Calculated properties

At the HISS level, O vacancy with 2 added H atoms near the amorphous HfO₂/amorphous In₃GaZn₂O₈ interface (0.1 Å into the amorphous HfO2 from interface 1) (remark: one site in one model; the passivant doesn't stay bonded at the defect; a nearby site is lower; a lower state of another sort isn't counted; the same calculation in HSE06 missed its lab check) shows a transition level above valence band of amorphous In3GaZn2O8 (+4/+2) of 2.94 eV.
At the HISS level, O vacancy with 2 added H atoms near the amorphous Al₂O₃/amorphous In₃GaZn₂O₈ interface (0.4 Å into the amorphous In3GaZn2O8 from interface 1) (remark: one site in one model; one charge is only metastable; the glass itself may hold the carrier; the same calculation in HSE06 missed its lab check) shows a transition level above valence band of amorphous In3GaZn2O8 (+2/0) of 3.71 eV.